RPBE//rev-vdW-DF2 gives the reaction CH3NH* → CH2NH* + H* on Ru(0001) (remark: not checked against measurements) a surface reaction energy ΔE, each adsorbate in its own cell of -0.08 eV.

DFT-r2SCAN gives an O atom (neighbours Zn at 2.04 Å (which has 5 O), In at 2.07 Å (3 O), In at 2.18 Å (6 O), In at 2.27 Å (6 O); 2.77 Å from the defect) at an O vacancy (charge +1; the missing O was bonded to 1 In and 2 Zn; nearest metals In at 1.4 Å, Zn at 2.5 Å, Zn at 2.8 Å, In at 3.0 Å and Zn at 3.2 Å) in amorphous oxide with a metal composition of In:Ga:Zn = 2:1:3 (remark: a learned potential made the glass; this form is never the stable one in HSE06) a s-orbital spin population in the atom's PAW sphere of 0.005 electrons and a p-orbital spin population in the atom's PAW sphere of 0.077 electrons.

HSE06 on r²SCAN+rVV10 geometries gives a free-standing (010) slab of polar orthorhombic (Pca21) Hf0.5Zr0.5O2 with 4 cation layers (polar axis c, Hf and Zr in alternate planes, in-plane lattice relaxed, with areas as cut, bare) (remark: not checked against measurements; the k-mesh can miss a band edge) an Eea relative to the bulk conduction-band edge (mean of both sides) of 2.93 eV.

HSE06 on r²SCAN geometries gives a Ga atom (bonded to 4 O; 2.60 Å from the defect) at interstitial H (charge -1; as H on metal; nearest metals Ga at 1.5 Å, Ga at 2.5 Å, Ga at 2.6 Å, Zn at 3.2 Å and Ga at 3.4 Å) in underdense amorphous InGaZnO4 of density 5.53 g/cm³ (remark: such values missed their lab check; a learned potential made the glass; usually not the lowest form at this charge; includes a lasting rearrangement of the glass) a C_Q (e²qQ/h) of ⁷¹Ga of -9.9 MHz.

ωB97X-D3(BJ) predicts that gaseous Si(NCO)⁺ (singlet, cation of: (isocyanato)silicon) has an interatomic distance d(Si-N) of 1.616 Å.

ωB97X-D3(BJ) predicts that the gas-phase TS for protolytic formation of MoO2(NH2NH)Cl from MoO2Cl2 and N2H4 with release of HCl (via the spin-singlet route) has a length of the developing hydrogen–chlorine bond of 1.87 Å and a MBO(H···Cl) for the bond being formed of 0.32.

scalar-relativistic r²SCAN predicts that an isolated pair of neutral Cl and Ag atoms (lowest electronic state found) has a highest occupied one-electron energy level at an internuclear separation of 1.2 Å of -6.73 eV, a highest occupied one-electron energy level at an internuclear separation of 1.3 Å of -6.61 eV, a highest occupied one-electron energy level at an internuclear separation of 1.4 Å of -6.55 eV, a highest occupied one-electron energy level at an internuclear separation of 1.5 Å of -6.53 eV, a highest occupied one-electron energy level at an internuclear separation of 1.6 Å of -6.53 eV and a highest occupied one-electron energy level at an internuclear separation of 1.8 Å of -6.57 eV.

r²SCAN+rVV10 predicts that the reaction Hf(OtBu)4 → Hf(OtBu)3* + OtBu* (Hf(OtBu)4 = tetrakis(tert-butoxo)hafnium) on amorphous TiO2 with 4.1 OH per nm² (1.46 nm² cell) (remark: one patch of a glass that a learned potential made; the product is barely a minimum) has a length of the new Hf-O bond in the product of 2.04 Å and a length of the new O-Ti bond in the product of 1.77 Å.

PBE0-D3(BJ) gives gaseous TiBr4 a dipole moment of the molecule, μ of 0.00 D, an orbital energy of the HOMO of -8.73 eV, a theoretical H-L gap of 5.10 eV, a zero-point correction of 11.0 kJ mol⁻¹, a molar entropy under standard conditions of pressure, 298 K of 387 J/(mol K) and a harmonic vibrational frequency of the most intense IR band of 399 cm-1.

ωB97X-D3(BJ) predicts that gaseous TiCl3I⁺ (doublet, cation of: trichloroiodotitanium) has a smallest titanium–chlorine internuclear separation (central atom to ligand) of 2.112 Å, a largest Ti–Cl separation between centre and ligand of 2.127 Å, an interatomic distance d(Ti-I) of 2.683 Å, a smallest Cl–Ti–Cl valence angle of 114 °, a largest ∠Cl–Ti–Cl of 116 ° and a smallest ∠(Cl–Ti–I) of 91 °.

DD-RSH-CAM predicts that carbon replacing oxygen in polar orthorhombic hafnia [Pca21] (Wyckoff 4a site, coordinated by 4 Hf and 3 O, mean neighbour distance 2.33 Å) has a (4+/3+) level relative to the valence band maximum of 3.61 eV, a (4+/3+) level's depth below the conduction band minimum of 3.50 eV, a (-/2-) level relative to the valence band maximum of 3.81 eV and a (-/2-) level's depth below the conduction band minimum of 3.30 eV.

r²SCAN+rVV10 gives an inhibitor layer of aniline (bound by aniline → C6H6N* + H*, opening a bond of the surface) on Si(100)-(2×1) with H-Si-Si-H surface dimers (one H per dimer atom) (1.18 nm² supercell, coverage of 0.8 molecules/nm²) (remark: this layer may not form) a slab E_HOMO (vacuum level = 0) of -5.15 eV and an E_LUMO of the slab relative to E_vac of -3.45 eV.

PBEsol on HSE06 geometries predicts that Y on Si's site in 4H-SiC [P63mc] (4H polytype, charge 0, spin 1/2, on the quasi-cubic site of Si, about Cs symmetry, nucleus: C with 4 Si at 1.91 to 1.95 Å and 1 Y at 2.91 Å, 3.2 Å from the atom with the most spin) has a ¹³C isotropic hyperfine parameter a_iso of 0.28 MHz, an axial component b of the carbon-13 hyperfine tensor (A∥ = a + 2b) of 3.46 MHz and an atomic spin population (Voronoi partitioning) of 0.033 electrons.

CCSD(T)//ωB97X-D3(BJ) predicts that electron-impact dissociative attachment of SiCl2Br2 gas forming SiClBr2 and Cl⁻ (remark: not checked against measurements) has a minimum energy thermochemically required for the reaction at 0 K of 1.03 eV.

ωB97M-V//ωB97X-D3(BJ) gives the gas-phase ion-pair formation e⁻ + Mo(C4H6) → Mo⁻ + 1,3-C4H6⁺ + e⁻ (ligand: butadiene) (remark: not checked against measurements; a ground state's spin is unsure) a minimum energy thermochemically required for the reaction at 0 K of 9.30 eV.

r²SCAN + SOC + Boltzmann transport predicts that cubic YSn3 (remark: the same calculation in r2SCAN missed its lab check; the phonons aren't converged; the mean free path is too short for Boltzmann transport to be reliable) has an EMFP at 295 K (ρλ product / phonon-limited resistivity) of 2.83 nm and a current-weighted electron mean free path at 295 K of 3.13 nm.

scalar-relativistic MP2 gives an isolated neutral Xe–Pt atom pair (lowest electronic state obtained, classical binary collision, repulsive part of the potential only, energy in the centre-of-mass frame) (remark: not checked against measurements) a transport cross-section σtr at E = 100 eV of 5.77 Å², a transport cross-section σtr at E = 300 eV of 3.88 Å², a transport cross-section σtr at E = 1000 eV of 2.28 Å² and a transport cross-section σtr at E = 3000 eV of 1.27 Å².

ωB97X-D3(BJ) gives gaseous V(NMe2)2 (name: bis(dimethylamido)vanadium) a V Hirshfeld charge of 0.29 e, a Hirshfeld charge on each NMe2 ligand of -0.15 e, a Hirshfeld spin population on the V atom of 2.91 and a Hirshfeld spin population of each N(CH₃)₂ group of 0.05.

DFT-r2SCAN gives the tungsten/tantalum/tungsten junction (all body-centered cubic, (110) interfaces, 4 atomic layers of tantalum) (bottom → top, ε_max = 2.7%, close-packed rows ∥) (remark: an idealized interface) an interface distance d_int between Ta and the bottom W of 2.28 Å and a minimum W-Ta distance between the bottom W layer and the Ta layer of 2.79 Å.

scalar-relativistic Hartree-Fock predicts that an isolated neutral Kr–Cd atom pair (for the lowest-energy unrestricted determinant found) (remark: unlike r2SCAN's) has a N↑ − N↓ at 0.5 Å separation of 4, a N↑ − N↓ at 0.6 Å separation of 0.00 and a N↑ − N↓ at 0.7 Å separation of 0.00.

transition-state theory on r²SCAN+rVV10 gives the reaction O-H* + MoO2Cl2 → O-MoO2Cl* + HCl at a full inhibitor layer of ethanol (bound by EtOH + OH* → C2H5O* + H2O; 3.4 per nm²), less one molecule per cell, on a-SiO2 with an OH site density of 4.1 sites/nm² (1.45 nm² supercell, gas pressure 10 Pa) (remark: not checked against measurements; one patch of a glass that a learned potential made; the slab has a lower form; with estimated vibrations) a log10 of the first-order rate constant for desorption of the gaseous product in s⁻¹ at 400 °C of 12.2 and a lg of the reactive collision probability at the surface at 400 °C of -4.0.

PBE0-D3(BJ)//ωB97X-D3(BJ) gives the gas-phase ion-pair formation e⁻ + AsMe2(NCO) → AsMe2⁺ + NCO⁻ + e⁻ (remark: not checked against measurements) a minimum energy thermochemically required for the reaction at 0 K of 7.93 eV.

DFT-r2SCAN gives an interstitial boron atom in titanium trialuminide [I4/mmm] (minimum-energy position, 5 Al and 1 Ti around B, α-B (rhombohedral) as the reservoir) (remark: not checked against measurements) a solution energy without ZPE correction of 0.93 eV.

ωB97M-V//ωB97X-D3(BJ) gives the gas-phase dissociation tBuCHO⁺ → tBu + HCO⁺ (parent molecule: 2,2-dimethylpropanal) (remark: not checked against measurements) an E_diss at 0 K of 2.24 eV.

r²SCAN-D4//PBE0-D3(BJ) gives the gas-phase reaction BMe2(acac) → BMe2 + acac (acac: acetylacetonato) (remark: not checked against measurements) a BDE at 298 K of 524.7 kJ mol⁻¹.

ωB97M-V/C-PCM//B3LYP-D4 with no outer waters and a literature proton hydration energy gives the dissociation of [Ru(C3H4N2)(H2O)5]³⁺ into [Ru(C3H4N2)(OH)(H2O)4]²⁺ and H⁺ in water (ligand, in any protonation state: pyrazole) (remark: the same calculation in ωB97M-V/SMD missed its lab check) a pKa (25 °C) of -12.7.

DFT-r2SCAN gives annealed O adlayer on MnP-type PdSi(010), randomly deposited, areal density 14.6 atoms/nm² (mean of 2 realizations, slab cross-section 137 Å²) (remark: not checked against measurements) a k∥-conserving fraction of electron reflection of 0.43 and an electron band-switching probability on reflection of 0.59.

rev-vdW-DF2//r²SCAN+rVV10 predicts that the reaction N-H* + HfCl4 → N-HfCl3* + HCl on AlN(0001) surface terminated by NH2 on three quarters of the top Al and by NH3 on the remaining quarter (slab cell with a surface area of 1.00 nm²) (remark: r2SCAN+rVV10 missed its lab check on barriers; the polar slab has an unscreened field) has an activation barrier from the adsorbed state of 0.97 eV and a ΔE‡ relative to the separated reactants of -0.37 eV.

ωB97M-V//ωB97X-D3(BJ) predicts that the gas-phase dissociation CrI3 → CrI2 + I (remark: not checked against measurements; includes a large, rough spin-orbit shift) has an energy required to break the bond at T = 0 K of 1.28 eV.

r²SCAN+rVV10 gives Mg adatom on free-standing graphene with a H-passivated six-atom pore (one ring missing), one H on each of the 6 rim atoms (at the top of the penetration barrier) a magnitude of z relative to the sheet midplane of 0.11 Å, an atoms-in-molecules (AIM) charge on Mg of 1.54 e, a Mg magnetic moment (Hirshfeld) of 0.04 μB, a net spin magnetization of 0 μB, a minimum Mg–C separation of 2.07 Å and a sheet deformation energy of 3.00 eV.

r²SCAN+rVV10//rev-vdW-DF2 gives the conversion of adsorbed CCHCHCHCC and adsorbed oxygen into adsorbed CCCHCHCC and adsorbed OH on Mo(321) (remark: not checked against measurements) a surface reaction energy ΔE, each adsorbate in its own cell of 0.57 eV.

RPBE on r²SCAN geometries predicts that interstitial Hg in amorphous Pd78Cu6Si16 (initially placed in the largest voids and relaxed, averaged over sites) (remark: the same calculation in r2SCAN missed its lab check; a learned potential made the glass; single hops understate the barrier to diffusion) has a lowest single-hop migration barrier of 0.66 eV.